{"formula": "Bi2SnS4", "sg": "C2/m", "xc": "r2SCAN+rVV10", "conduction-band effective mass [m₀]": 0.32}
{"formula": "monoclinic intermetallic Ba2Mg2Bi3", "sg": "C2/m", "xc": "r2SCAN+rVV10", "bulk modulus divided by modulus of rigidity": 1.56, "longitudinal elastic wave velocity (v_l) [km s⁻¹]": 3.16, "transverse elastic wave velocity v_t [km s⁻¹]": 1.86, "v_m [km s⁻¹]": 2.06, "T_Debye [K]": 186, "minimum lattice thermal conductivity [W m-1 K-1]": 0.35}
{"formula": "orthorhombic La3Pt2Zn2Ge4 (lanthanum platinum zinc germanide)", "sg": "Immm", "xc": "r2SCAN meta-GGA", "interband imaginary permittivity ε″ at 0.5 eV": 42, "interband imaginary permittivity ε″ at 0.75 eV": 32, "interband imaginary permittivity ε″ at 1 eV": 24, "interband imaginary permittivity ε″ at 1.25 eV": 19, "interband imaginary permittivity ε″ at 1.5 eV": 15, "interband imaginary permittivity ε″ at 2 eV": 16}
{"formula": "monoclinic PbCdInCl5 (lead cadmium indium chloride)", "sg": "C2/c", "xc": "r2SCAN+rVV10", "mean Pb Bader volume [Å^3]": 24.4, "mean Cd Bader volume [Å^3]": 20.1, "mean In Bader volume [Å^3]": 32.6, "mean Cl Bader volume [Å^3]": 34.2}
{"formula": "orthorhombic intermetallic La2IrCu3", "sg": "Fmmm", "xc": "r2SCAN meta-GGA", "distance between nearest copper atoms [Å]": 2.41, "shortest Ir–Cu bond length [Å]": 2.51, "shortest La–Ir bond length [Å]": 2.99, "shortest La–Cu bond length [Å]": 3.13}
{"formula": "IrO3", "sg": "P6322", "xc": "r2SCAN meta-GGA", "CIE L*": 76, "CIELAB red-green coordinate a*": 6, "CIELAB b*": 0.00, "CIELAB chroma C*": 6}
{"formula": "orthorhombic NaTl2PbBr5 (sodium thallium lead bromide)", "sg": "Cmc2_1", "xc": "r2SCAN+rVV10", "E_hull [meV/atom]": 40, "E_coh per atom [eV atom⁻¹]": 2.96, "theoretical density [g cm⁻³]": 5.87, "formation energy per atom including spin-orbit coupling [eV atom⁻¹]": -1.076}
{"formula": "tetragonal intermetallic Mn2VAl", "sg": "P4/mmm", "xc": "r2SCAN meta-GGA", "μ_0M_s [T]": 0.84, "spin polarization at the Fermi level [%]": 81, "experimental value": "Mn2VAl (L21, Fm-3m): saturation moment per atom 0.485 μB (5 K)"}
{"formula": "orthorhombic Ni5Al3Si2 (nickel aluminum silicide)", "sg": "Cmcm", "xc": "r2SCAN meta-GGA", "worst-axis resistivity scaling figure of merit ρ_0 × λ [×10⁻¹⁶ Ω m²]": 26.4}
{"formula": "monoclinic OsO3F2", "sg": "P2_1/c", "xc": "r2SCAN+rVV10", "shortest Os–O bond length [Å]": 1.68, "shortest Os–F bond length [Å]": 1.89}
{"formula": "tetragonal Ni14GaP (nickel gallium phosphide)", "sg": "P4/mmm", "xc": "r2SCAN meta-GGA", "distance between nearest nickel atoms [Å]": 2.44, "shortest Ni–P bond length [Å]": 2.45, "shortest Ni–Ga bond length [Å]": 2.48}
{"formula": "tetragonal ErRh2Ge2 (erbium rhodium germanide)", "sg": "I4/mmm", "xc": "r2SCAN meta-GGA", "worst-axis resistivity scaling figure of merit ρ_0 × λ [×10⁻¹⁶ Ω m²]": 20.5}
{"formula": "monoclinic Na3BiMg2O6 (sodium bismuth magnesium oxide)", "sg": "C2/m", "xc": "r2SCAN shifted to the HSE06 gap", "direct optical absorption onset E_onset at 1 μm⁻¹ [eV]": 3.77, "theoretical absorption onset relative to the band gap [eV]": 0.19, "direct optical absorption onset E_onset at 10 μm⁻¹ [eV]": 3.99, "α_dir(589 nm) [per μm]": 0.00, "ideal solar cell efficiency for a 0.5 μm thick absorber with direct absorption only [%]": 0.3}
{"formula": "tetragonal Rb2TlIrO4 (rubidium thallium iridium oxide)", "sg": "I-4m2", "xc": "r2SCAN meta-GGA", "size of the spin moment per iridium atom with spin-orbit interaction included [μB]": 0.64, "size of the spin moment per oxygen atom with spin-orbit interaction included [μB]": 0.20, "net μ_spin (SOC) [μB per formula unit]": 1.89}
{"formula": "orthorhombic intermetallic Rh5Pt3", "sg": "Cmmm", "xc": "r2SCAN meta-GGA", "theoretical band gap E_g [eV]": 0.0}
{"formula": "cubic LuRa2PoO6", "sg": "Fm-3m", "xc": "r2SCAN meta-GGA", "n(Lu 5d) per atom summed over filled states": 1.4, "normalized first moment of the occupied Lu 5d projected density of states about E_F [eV]": -3.74, "n(Lu 4f) per atom summed over filled states": 14, "normalized first moment of the occupied Lu 4f projected density of states about E_F [eV]": -2.99, "n(Po 6p) per atom summed over filled states": 1.5, "normalized first moment of the occupied Po 6p projected density of states about E_F [eV]": -5.61}